Calculated properties

Task: estimate the r2SCAN meta-GGA result for the O self-interstitial in potassium gadolinium oxide (KGdO2) in R-3m.
Answer: binding energy of one added O atom -0.45 eV, volume that one added O atom takes up 8.9 Å³ and change of the cell's net moment with one O atom added 0.00 μB